Calculated properties

Compound	Symmetry	Theory	Result
Cs$_{2}$CuHgF$_{6}$ (cesium copper mercury fluoride)	I4/mmm, tetragonal	r²SCAN	calculated minimum direct band gap 1.83 eV; calculated E$_{gap}$ with SO coupling 1.67 eV
Ag$_{2}$AsCuO$_{4}$	P1, triclinic	HSE	calculated minimum direct band gap 1.69 eV; calculated E$_{gap}$ with SO coupling 1.08 eV
Al$_{3}$NO$_{3}$	Pnma, orthorhombic	GW (G0W0@r2SCAN)	calculated minimum direct band gap 7.18 eV; Z(VBM) 0.81; QP weight at the CBM 0.85
MgMnScS4	C2/c	HSE	calculated minimum direct band gap 1.32 eV